Compound, Case, Method, Remark, Result
surface reaction H2O* + F* ⟶ HF* + OH* on the Rh(111) slab, -, harmonic transition-state theory on rev-vdW-DF2, this method missed its lab check on barriers; a lower minimum lies just before the saddle, "log10(k_f/s⁻¹) at 200 °C, per site at unit coverages 11.5; log10(k_f/s⁻¹) at 300 °C, per site at unit coverages 11.8; log10(k_f/s⁻¹) at 400 °C, per site at unit coverages 12.0"
the reaction CH3C(CH3)NH* → CH3C(CH3)N* + H* on W(110), -, harmonic transition-state theory on r2SCAN+rVV10//rev-vdW-DF2, the same calculation in rev-vdW-DF2 missed its lab check on barriers, "log10 of the rate constant of the forward reaction in s⁻¹ at 200 °C 8.1; log10 of the rate constant of the forward reaction in s⁻¹ at 300 °C 9.0; log10 of the rate constant of the forward reaction in s⁻¹ at 400 °C 9.7; base-10 logarithm of the per-site reverse rate constant in s⁻¹ at 300 °C and unit coverages -2.7; log10 γ at 300 °C, γ = reaction probability per gas-surface collision 0.0"
the reaction MoCl5* + Si* → MoCl4* + SiCl* on Si-terminated tetragonal MoSi2(112) precovered with 16.9 Si per nm², 1.24 nm² cell, harmonic transition-state theory on r2SCAN+rVV10//rev-vdW-DF2, "the same calculation in rev-vdW-DF2 missed its lab check on clean surfaces' barriers; the surface itself rearranges; the layer rearranges into a lower form than its reference; the layer has a lower arrangement that the search missed; may be too fast, as any rise to the separated fragments isn't counted", "log10(k_f/s⁻¹) at 200 °C, per site at unit coverages 2.1; log10(k_f/s⁻¹) at 300 °C, per site at unit coverages 3.9; log10(k_f/s⁻¹) at 400 °C, per site at unit coverages 5.2"
CCHCC(ads) → CHCC(ads) + C(ads) on Ru(0001), -, harmonic transition-state theory on RPBE//rev-vdW-DF2, -, log10 of the rate constant of the forward reaction in s⁻¹ at 200 °C 1.9; log10 of the rate constant of the forward reaction in s⁻¹ at 300 °C 3.8; log10 of the rate constant of the forward reaction in s⁻¹ at 400 °C 5.2; base-10 logarithm of the per-site reverse rate constant in s⁻¹ at 300 °C and unit coverages 3.0
the reaction CH2NH2* → CHNH2* + H* on Ni/Si-terminated NiSi(111), -, harmonic transition-state theory on optB88-vdW//rev-vdW-DF2, the same calculation in rev-vdW-DF2 missed its lab check on barriers, log10 of the rate constant of the forward reaction in s⁻¹ at 200 °C 1.4; log10 of the rate constant of the forward reaction in s⁻¹ at 300 °C 3.6; log10 of the rate constant of the forward reaction in s⁻¹ at 400 °C 5.1; base-10 logarithm of the per-site reverse rate constant in s⁻¹ at 300 °C and unit coverages 2.0
bond scission of adsorbed SiHI that gives SiI* and H* on molybdenum (321), -, harmonic transition-state theory on r2SCAN+rVV10//rev-vdW-DF2, the same calculation in rev-vdW-DF2 missed its lab check on barriers, log10 of the rate constant of the forward reaction in s⁻¹ at 200 °C 13.0; log10 of the rate constant of the forward reaction in s⁻¹ at 300 °C 13.1; log10 of the rate constant of the forward reaction in s⁻¹ at 400 °C 13.1; base-10 logarithm of the per-site reverse rate constant in s⁻¹ at 300 °C and unit coverages 8.8
Al(CH3CH(CH2)CH3)Br(ads) → Al(CH3CH(CH2)CH3)(ads) + Br(ads) on γ-TiAl(110) (Al termination), -, harmonic transition-state theory on r2SCAN+rVV10//rev-vdW-DF2, the same calculation in rev-vdW-DF2 missed its lab check on barriers; the slab's lower magnetic state isn't used, log10 of the rate constant of the forward reaction in s⁻¹ at 200 °C 10.9; log10 of the rate constant of the forward reaction in s⁻¹ at 300 °C 11.1; log10 of the rate constant of the forward reaction in s⁻¹ at 400 °C 11.3; base-10 logarithm of the per-site reverse rate constant in s⁻¹ at 300 °C and unit coverages 11.8
SiH2I(ads) → SiHI(ads) + H(ads) on Si-terminated IrSi(011) (axes b < a < c), -, harmonic transition-state theory on RPBE//rev-vdW-DF2, -, log10 of the rate constant of the forward reaction in s⁻¹ at 200 °C 11.2; log10 of the rate constant of the forward reaction in s⁻¹ at 300 °C 11.6; log10 of the rate constant of the forward reaction in s⁻¹ at 400 °C 11.8; base-10 logarithm of the per-site reverse rate constant in s⁻¹ at 300 °C and unit coverages 9.5
"PH_ads → H_ads + P_ads on CoSi2(111), Si-terminated", -, harmonic transition-state theory on rev-vdW-DF2, this method missed its lab check on barriers, log10 of the rate constant of the forward reaction in s⁻¹ at 200 °C 7.2; log10 of the rate constant of the forward reaction in s⁻¹ at 300 °C 8.3; log10 of the rate constant of the forward reaction in s⁻¹ at 400 °C 9.0; base-10 logarithm of the per-site reverse rate constant in s⁻¹ at 300 °C and unit coverages 7.5
scission of surface-bound Al(C2H5)Br2 into surface-bound AlBr2 and C2H5 on the Al/Sc termination of Al3Sc(111), -, harmonic transition-state theory on rev-vdW-DF2, this method missed its lab check on barriers, "log10 of the rate constant of the forward reaction in s⁻¹ at 200 °C 1.5; log10 of the rate constant of the forward reaction in s⁻¹ at 300 °C 3.3; log10 of the rate constant of the forward reaction in s⁻¹ at 400 °C 4.6; base-10 logarithm of the per-site reverse rate constant in s⁻¹ at 300 °C and unit coverages 7.1; log10 γ at 300 °C, γ = reaction probability per gas-surface collision 0.0"
reaction AlCpI2* → AlCpI* + I* on Al/Co-terminated CoAl(110), -, harmonic transition-state theory on rev-vdW-DF2, "this method missed its lab check on barriers; a bond is so stretched that an adsorbate may be little more than its pieces; close to its periodic image, so may depend on the cell's size; the barrier may be far too high, as the path may not begin at the reactant's lowest pose; no saddle was found on the path", log10 of the rate constant of the forward reaction in s⁻¹ at 200 °C 8.3; log10 of the rate constant of the forward reaction in s⁻¹ at 300 °C 9.3; log10 of the rate constant of the forward reaction in s⁻¹ at 400 °C 9.9
dissociation of adsorbed CH2C(CH)CH2 into adsorbed CH2CCH2 and CH on the Si-terminated (112) surface of tetragonal WSi2, -, harmonic transition-state theory on rev-vdW-DF2, "this method missed its lab check on barriers; the barrier may be too low, as DFT didn't follow the whole path", log10 of the rate constant of the forward reaction in s⁻¹ at 200 °C -1.4; log10 of the rate constant of the forward reaction in s⁻¹ at 300 °C 1.2; log10 of the rate constant of the forward reaction in s⁻¹ at 400 °C 2.9
ligand detachment step Cu(CH3C(O)CHC(CH2)O)(CH3COCHCOCH3)* → Cu(CH3COCHCOCH3)* + CH3C(O)CHC(CH2)O* on Cu(111), acac: acetylacetonate, harmonic transition-state theory on rev-vdW-DF2, this method missed its lab check on barriers, log10 of the rate constant of the forward reaction in s⁻¹ at 200 °C 7.1; log10 of the rate constant of the forward reaction in s⁻¹ at 300 °C 8.0; log10 of the rate constant of the forward reaction in s⁻¹ at 400 °C 8.6; base-10 logarithm of the per-site reverse rate constant in s⁻¹ at 300 °C and unit coverages 10.4
*CH3Cl → *CH3 + *Cl on NiSi2(111) (Si-terminated), -, harmonic transition-state theory on rev-vdW-DF2, this method missed its lab check on barriers, "log10 of the rate constant of the forward reaction in s⁻¹ at 200 °C 3.4; log10 of the rate constant of the forward reaction in s⁻¹ at 300 °C 4.8; log10 of the rate constant of the forward reaction in s⁻¹ at 400 °C 5.9; base-10 logarithm of the per-site reverse rate constant in s⁻¹ at 300 °C and unit coverages -12.6; log10 γ at 300 °C, γ = reaction probability per gas-surface collision -7.5"
*Al(C2H5)2F → *Al(C2H5)2 + *F on Al3Ta(110) (Al-terminated), -, harmonic transition-state theory on RPBE//rev-vdW-DF2, -, "log10 of the rate constant of the forward reaction in s⁻¹ at 200 °C 6.4; log10 of the rate constant of the forward reaction in s⁻¹ at 300 °C 7.5; log10 of the rate constant of the forward reaction in s⁻¹ at 400 °C 8.3; base-10 logarithm of the per-site reverse rate constant in s⁻¹ at 300 °C and unit coverages 10.6; log10 γ at 300 °C, γ = reaction probability per gas-surface collision -5.7"
*SiH3F → *SiH3 + *F on Mo3Si(110) (Si-terminated), -, harmonic transition-state theory on rev-vdW-DF2, this method missed its lab check on barriers, "log10 of the rate constant of the forward reaction in s⁻¹ at 200 °C 7.4; log10 of the rate constant of the forward reaction in s⁻¹ at 300 °C 8.3; log10 of the rate constant of the forward reaction in s⁻¹ at 400 °C 9.0; base-10 logarithm of the per-site reverse rate constant in s⁻¹ at 300 °C and unit coverages 10.0; log10 γ at 300 °C, γ = reaction probability per gas-surface collision 0.0"
decomposition of adsorbed Ta(NH2)Cl3 to adsorbed Ta(NH2)Cl2 and adsorbed Cl on the nitrogen-terminated (10-11) face of ε-TaN, -, harmonic transition-state theory on rev-vdW-DF2, this method missed its lab check on barriers; no saddle was found on the path, log10 of the rate constant of the forward reaction in s⁻¹ at 200 °C 13.0; log10 of the rate constant of the forward reaction in s⁻¹ at 300 °C 13.1; log10 of the rate constant of the forward reaction in s⁻¹ at 400 °C 13.1; base-10 logarithm of the per-site reverse rate constant in s⁻¹ at 300 °C and unit coverages 7.6
reaction Ni(iPr-amd)2* → Ni(iPr-amd)* + iPr-amd* on Ni-terminated δ-Ni2Si(100) (axes b < a < c), "iPr-amd: N,N'-diisopropylacetamidinate", harmonic transition-state theory on rev-vdW-DF2, this method missed its lab check on barriers; DFT didn't follow the whole path, "log10 of the rate constant of the forward reaction in s⁻¹ at 200 °C 7.5; log10 of the rate constant of the forward reaction in s⁻¹ at 300 °C 8.6; log10 of the rate constant of the forward reaction in s⁻¹ at 400 °C 9.4; base-10 logarithm of the per-site reverse rate constant in s⁻¹ at 300 °C and unit coverages -7.8; log10 γ at 300 °C, γ = reaction probability per gas-surface collision 0.0"
fragmentation of surface-bound Mo(NH)I2 into surface-bound MoI2 and NH on the (001) face of beta-Mo2N terminated by molybdenum and nitrogen, -, harmonic transition-state theory on rev-vdW-DF2, this method missed its lab check on barriers; the program warned about an electronic state, log10 of the rate constant of the forward reaction in s⁻¹ at 200 °C 4.8; log10 of the rate constant of the forward reaction in s⁻¹ at 300 °C 6.1; log10 of the rate constant of the forward reaction in s⁻¹ at 400 °C 7.1; base-10 logarithm of the per-site reverse rate constant in s⁻¹ at 300 °C and unit coverages 6.9
reaction Al(EtCp)Cl* → Al(EtCp)* + Cl* on Al/Ni-terminated NiAl(110), -, harmonic transition-state theory on RPBE//rev-vdW-DF2, -, log10 of the rate constant of the forward reaction in s⁻¹ at 200 °C 11.0; log10 of the rate constant of the forward reaction in s⁻¹ at 300 °C 11.2; log10 of the rate constant of the forward reaction in s⁻¹ at 400 °C 11.4; base-10 logarithm of the per-site reverse rate constant in s⁻¹ at 300 °C and unit coverages 11.3
the reaction HfI2* → HfI* + I* on Si-terminated HfSi(210) (axes b < c < a), -, harmonic transition-state theory on optB88-vdW//rev-vdW-DF2, the same calculation in rev-vdW-DF2 missed its lab check on barriers, log10 of the rate constant of the forward reaction in s⁻¹ at 200 °C 2.7; log10 of the rate constant of the forward reaction in s⁻¹ at 300 °C 4.4; log10 of the rate constant of the forward reaction in s⁻¹ at 400 °C 5.6; base-10 logarithm of the per-site reverse rate constant in s⁻¹ at 300 °C and unit coverages 12.8
CHCCCH2CHC* dissociation into CCHCH2CC* and CH* on Ir(111), -, harmonic transition-state theory on RPBE//rev-vdW-DF2, -, log10 of the rate constant of the forward reaction in s⁻¹ at 200 °C 0.4; log10 of the rate constant of the forward reaction in s⁻¹ at 300 °C 2.6; log10 of the rate constant of the forward reaction in s⁻¹ at 400 °C 4.2; base-10 logarithm of the per-site reverse rate constant in s⁻¹ at 300 °C and unit coverages 0.7
CH2CCHC(CH2)O(ads) → CH2CCHCCH2(ads) + O(ads) on Si-terminated PtSi(011) (axes b < a < c), -, harmonic transition-state theory on rev-vdW-DF2, this method missed its lab check on barriers, log10 of the rate constant of the forward reaction in s⁻¹ at 200 °C -3.5; log10 of the rate constant of the forward reaction in s⁻¹ at 300 °C -0.4; log10 of the rate constant of the forward reaction in s⁻¹ at 400 °C 1.7
"loss of one N atom from adsorbed CH3N to the surface, forming CH3* and N*, on Si-terminated TiSi2 (C54) (111)", -, harmonic transition-state theory on rev-vdW-DF2, this method missed its lab check on barriers, log10 of the rate constant of the forward reaction in s⁻¹ at 200 °C -1.7; log10 of the rate constant of the forward reaction in s⁻¹ at 300 °C 1.0; log10 of the rate constant of the forward reaction in s⁻¹ at 400 °C 3.0